We ran HSE06@PBE on Hg₂SO₄ (P2/c, monoclinic) (under biaxial strain of +2.4% in the (001) plane, other dimensions fixed) and found that its calculated minimum direct band gap is 3.819 eV.
We ran HSE06@PBE on Rb₂AgBiBr₆ (Fm3̄m, cubic) (under uniaxial strain of -1% in the [111] direction) and found that its calculated minimum direct band gap is 3.229 eV.
We ran PET-OMAD-S+D3(BJ) (machine-learned potential) on C12H18Cd2Cl4N6Te2 (P-1) and found that its heat of formation is -0.21 eV atom⁻¹.
When SnSiTe₃ (P3̄1m, trigonal) (biaxial ε∥ = +1.5%, (0001) plane) is calculated with LDA, the average DOS within approximately ±0.2 eV of the Fermi level is 0.454 states/eV per atom.
We ran r²SCAN on TaCu₂Al (P6₃/mmc, hexagonal) and found that its average DOS within approximately ±0.2 eV of the Fermi level is 0.252 states/eV per atom.
We ran r2SCAN+rVV10 on In2SbTe3 (P-3m1) and found that its heat of formation is -0.32 eV atom⁻¹.
When PdCoCu₄ (Pmmm, orthorhombic) is calculated with PBEsol, the net magnetization is 0.25 Bohr magnetons per atom.
When Sc₄SiTe₃ (Pm3̄m, cubic) is calculated with r²SCAN, the heat of formation is -1.15 eV atom⁻¹.